According to r2SCAN, LiPbNpO5 (C2/c) has a conduction-band density-of-states effective mass of 25 m_e, an effective density of states in the conduction band at 300 K of 3.1e+21 cm⁻³, an energy distance from the lowest conduction band to the next of 0.00 eV, a hole effective mass of 3.1 m_e, a DOS effective mass m*_DOS (holes) of 8.6 m_e and a Nv at 300 K of 6.3e+20 cm⁻³.
At the r²SCAN+rVV10 level, silver(I) cyanide (R3m) shows a conduction-band density-of-states effective mass of 1.1 m_e, an effective density of states in the conduction band at 300 K of 3.1e+19 cm⁻³, an energy distance from the lowest conduction band to the next of 0.00 eV, a hole effective mass of 1.5 m_e, a DOS effective mass m*_DOS (holes) of 2.3 m_e and a Nv at 300 K of 8.7e+19 cm⁻³.
According to r²SCAN+rVV10, K2Tl3GaBr6 (C2/m) has a conduction-band density-of-states effective mass of 0.75 m_e, an effective density of states in the conduction band at 300 K of 1.6e+19 cm⁻³, an energy distance from the lowest conduction band to the next of 0.47 eV, a hole effective mass of 0.68 m_e, a DOS effective mass m*_DOS (holes) of 1.7 m_e and a Nv at 300 K of 5.5e+19 cm⁻³.
At the r2SCAN level, CsKCd2F6 (P4/mmm) shows a conduction-band density-of-states effective mass of 0.44 m_e, an effective density of states in the conduction band at 300 K of 7.4e+18 cm⁻³, an energy distance from the lowest conduction band to the next of 2.15 eV, a hole effective mass of 1.1 m_e, a DOS effective mass m*_DOS (holes) of 5.5 m_e and a Nv at 300 K of 3.2e+20 cm⁻³.
According to r²SCAN+rVV10, Rb2PdI2Cl2 (Pmm2) has a conduction-band density-of-states effective mass of 1.2 m_e, an effective density of states in the conduction band at 300 K of 3.2e+19 cm⁻³, an energy distance from the lowest conduction band to the next of 4.06 eV, a hole effective mass of 2.2 m_e, a DOS effective mass m*_DOS (holes) of 3.6 m_e and a Nv at 300 K of 1.7e+20 cm⁻³.
At the r²SCAN+rVV10 level, RbPbSb (P63mc) shows a conduction-band density-of-states effective mass of 0.54 m_e, an effective density of states in the conduction band at 300 K of 9.9e+18 cm⁻³, an energy distance from the lowest conduction band to the next of 0.03 eV, a hole effective mass of 0.36 m_e, a DOS effective mass m*_DOS (holes) of 1.2 m_e and a Nv at 300 K of 3.2e+19 cm⁻³.
At the r2SCAN level, CaMg2Ga2N4 (Cm) shows a conduction-band density-of-states effective mass of 0.22 m_e, an effective density of states in the conduction band at 300 K of 2.7e+18 cm⁻³, an energy distance from the lowest conduction band to the next of 1.99 eV, a hole effective mass of 2.2 m_e, a DOS effective mass m*_DOS (holes) of 6.3 m_e and a Nv at 300 K of 4e+20 cm⁻³.
At the r²SCAN+rVV10 level, SrAgPaS4 (Imma) shows a conduction-band density-of-states effective mass of 13 m_e, an effective density of states in the conduction band at 300 K of 1.2e+21 cm⁻³, an energy distance from the lowest conduction band to the next of 0.00 eV, a hole effective mass of 1.1 m_e, a DOS effective mass m*_DOS (holes) of 1.3 m_e and a Nv at 300 K of 3.5e+19 cm⁻³.
According to r2SCAN, CsLi6BiO6 (R-3m) has a conduction-band density-of-states effective mass of 0.50 m_e, an effective density of states in the conduction band at 300 K of 8.8e+18 cm⁻³, an energy distance from the lowest conduction band to the next of 4.70 eV, a hole effective mass of 1.8 m_e, a DOS effective mass m*_DOS (holes) of 3.4 m_e and a Nv at 300 K of 1.6e+20 cm⁻³.
At the r²SCAN+U+rVV10 level, C5H11MnNO6 (Cc) shows a conduction-band density-of-states effective mass of 9.3 m_e, an effective density of states in the conduction band at 300 K of 7.2e+20 cm⁻³, a separation between the lowest conduction band and the next one of the same spin of 0.02 eV, a hole effective mass of 30 m_e, a DOS effective mass m*_DOS (holes) of 20 m_e and a Nv at 300 K of 2.2e+21 cm⁻³.
At the r2SCAN level, Ba2HfTiS6 (Fm-3m) shows a conduction-band density-of-states effective mass of 1.4 m_e, an effective density of states in the conduction band at 300 K of 4.3e+19 cm⁻³, an energy distance from the lowest conduction band to the next of 0.00 eV, a hole effective mass of 0.89 m_e, a DOS effective mass m*_DOS (holes) of 2.6 m_e and a Nv at 300 K of 1.1e+20 cm⁻³.
According to r²SCAN+U, CaMn4O8 (C2/m) has a conduction-band density-of-states effective mass of 1.5 m_e, an effective density of states in the conduction band at 300 K of 4.7e+19 cm⁻³, a separation between the lowest conduction band and the next one of the same spin of 0.05 eV, an energy separation to the opposite-spin conduction band minimum of 0.62 eV, a hole effective mass of 1.9 m_e and a DOS effective mass m*_DOS (holes) of 1.6 m_e.
At the r²SCAN+rVV10 level, Lu6IrBr10 (P-1) shows a conduction-band density-of-states effective mass of 2.5 m_e, an effective density of states in the conduction band at 300 K of 1e+20 cm⁻³, a separation between the lowest conduction band and the next one of the same spin of 1.13 eV, an energy separation to the opposite-spin conduction band minimum of 1.16 eV, a hole effective mass of 1.6 m_e and a DOS effective mass m*_DOS (holes) of 3.2 m_e.
According to r2SCAN, Li3Y2TiS6 (C2/m) has a conduction-band density-of-states effective mass of 1.8 m_e, an effective density of states in the conduction band at 300 K of 6.1e+19 cm⁻³, a separation between the lowest conduction band and the next one of the same spin of 0.12 eV, a hole effective mass of 5.5 m_e, a DOS effective mass m*_DOS (holes) of 12 m_e and a Nv at 300 K of 1.1e+21 cm⁻³.
According to r²SCAN+rVV10, KAs4O6Br (P6/mmm) has a conduction-band density-of-states effective mass of 2.5 m_e, an effective density of states in the conduction band at 300 K of 9.7e+19 cm⁻³, an energy distance from the lowest conduction band to the next of 0.00 eV, a hole effective mass of 1.1 m_e, a DOS effective mass m*_DOS (holes) of 2.7 m_e and a Nv at 300 K of 1.1e+20 cm⁻³.
At the r²SCAN+U+rVV10 level, Cs3RbCo2Cl8 (P-3m1) shows a conduction-band density-of-states effective mass of 12 m_e, an effective density of states in the conduction band at 300 K of 1.1e+21 cm⁻³, a separation between the lowest conduction band and the next one of the same spin of 0.22 eV, a hole effective mass of 27 m_e, a DOS effective mass m*_DOS (holes) of 16 m_e and a Nv at 300 K of 1.7e+21 cm⁻³.
At the r2SCAN level, NaSr2PuO6 (P21/c) shows a conduction-band density-of-states effective mass of 9.9 m_e, an effective density of states in the conduction band at 300 K of 7.8e+20 cm⁻³, a separation between the lowest conduction band and the next one of the same spin of 0.00 eV, an energy separation to the opposite-spin conduction band minimum of 0.15 eV, a hole effective mass of 5.4 m_e and a DOS effective mass m*_DOS (holes) of 5.2 m_e.
At the r²SCAN+rVV10 level, CsNI (C2/m) shows a conduction-band density-of-states effective mass of 5.5 m_e, an effective density of states in the conduction band at 300 K of 3.2e+20 cm⁻³, an energy distance from the lowest conduction band to the next of 0.04 eV, a hole effective mass of 2.3 m_e, a DOS effective mass m*_DOS (holes) of 6.5 m_e and a Nv at 300 K of 4.1e+20 cm⁻³.
At the r²SCAN+rVV10 level, K3Y2UTe6 (C2/m) shows a conduction-band density-of-states effective mass of 0.82 m_e, an effective density of states in the conduction band at 300 K of 1.9e+19 cm⁻³, a separation between the lowest conduction band and the next one of the same spin of 0.23 eV, an energy separation to the opposite-spin conduction band minimum of 0.15 eV, a hole effective mass of 9.6 m_e and a DOS effective mass m*_DOS (holes) of 7.1 m_e.
At the r2SCAN level, AgRuO4F (C2/m) shows a conduction-band density-of-states effective mass of 3.8 m_e, an effective density of states in the conduction band at 300 K of 1.9e+20 cm⁻³, an energy distance from the lowest conduction band to the next of 0.01 eV, a hole effective mass of 1.5 m_e, a DOS effective mass m*_DOS (holes) of 6.9 m_e and a Nv at 300 K of 4.6e+20 cm⁻³.
At the r²SCAN+rVV10 level, C12H12Br2N8 (C2/c) shows a conduction-band density-of-states effective mass of 9.5 m_e, an effective density of states in the conduction band at 300 K of 7.4e+20 cm⁻³, an energy distance from the lowest conduction band to the next of 0.00 eV, a hole effective mass of 2.4 m_e, a DOS effective mass m*_DOS (holes) of 2.3 m_e and a Nv at 300 K of 8.7e+19 cm⁻³.
At the r2SCAN level, SrI2·2H2O (C2/c) shows a conduction-band density-of-states effective mass of 0.29 m_e, an effective density of states in the conduction band at 300 K of 4e+18 cm⁻³, an energy distance from the lowest conduction band to the next of 0.90 eV, a hole effective mass of 0.98 m_e, a DOS effective mass m*_DOS (holes) of 2.4 m_e and a Nv at 300 K of 9.3e+19 cm⁻³.
According to r2SCAN, BaP10 (Cmc21) has a conduction-band density-of-states effective mass of 3.8 m_e, an effective density of states in the conduction band at 300 K of 1.8e+20 cm⁻³, an energy distance from the lowest conduction band to the next of 0.00 eV, a hole effective mass of 1.0 m_e, a DOS effective mass m*_DOS (holes) of 1.6 m_e and a Nv at 300 K of 4.9e+19 cm⁻³.
At the r²SCAN+rVV10 level, KSrCdBr5 (C2/c) shows a conduction-band density-of-states effective mass of 0.44 m_e, an effective density of states in the conduction band at 300 K of 7.3e+18 cm⁻³, an energy distance from the lowest conduction band to the next of 0.76 eV, a hole effective mass of 3.5 m_e, a DOS effective mass m*_DOS (holes) of 3.2 m_e and a Nv at 300 K of 1.4e+20 cm⁻³.